DFT results

a substrate-free ZrO2 film 6 cation layers thick, cut parallel to the (101) plane of the tetragonal P42/nmc crystal (indexed on a 3.6 × 3.6 × 5.2 Å cell, bare, doped with 1 La for Zr and 1 interstitial H per 45 Å² cell, dopants in the second cation layer) was studied in one-shot HSE06 on r²SCAN+rVV10 orbitals and geometries (remark: not checked against measurements), where its solution energy (taking up hexagonal La2O3 and H2O and giving off monoclinic ZrO2) equals -0.126 eV per La.

a free-standing (-111) slab of monoclinic (P21/c) HfO2 with 6 cation layers (bare, doped with 1 La for Hf and 1 interstitial H per 44 Å² cell, dopants in the outermost cation layer) was studied in r²SCAN+rVV10 (remark: not checked against measurements), where its solution energy (taking up hexagonal La2O3 and H2O and giving off monoclinic HfO2) equals -1.959 eV per La and its change on doping in the vacuum-level step (face near the dopants minus far face) equals -1.39 eV.

Within r²SCAN+rVV10, a substrate-free Hf0.5Zr0.5O2 film 6 cation layers thick, cut parallel to the (101) plane of the tetragonal P42/nmc crystal (indexed on a 3.6 × 3.6 × 5.2 Å cell, Hf and Zr in alternate planes, bare, doped with 2 La for Hf and 1 O vacancy per 45 Å² cell, dopants in the middle layers) (remark: not checked against measurements; includes the doped film's leaving its phase) is found to have a solution energy (taking up hexagonal La2O3 and giving off monoclinic HfO2) of -0.346 eV per La and a magnitude of the change on doping in the vacuum-level step of 0.48 eV.